{"compound": "H-covered Si(001)-2×1", "system": "reaction SiCl4(g) + H* → SiCl3* + HCl(g) (exchange with a surface group; the two bonds swap partners) at a surface Ge atom next to Si, 2.36 nm² cell", "method": "r2SCAN+rVV10", "length of the new Si-Ge bond in the product [Å]": 2.37}
{"compound": "Ge(111):H", "system": "reaction SiHSiH3(g) + H* → SiH2(SiH3)* (insertion in a surface bond) at a surface Ge atom, 1.25 nm² slab cell", "method": "r2SCAN+rVV10", "length of the new Si-Ge bond in the product [Å]": 2.39, "length of the new Si-H bond in the product [Å]": 1.49}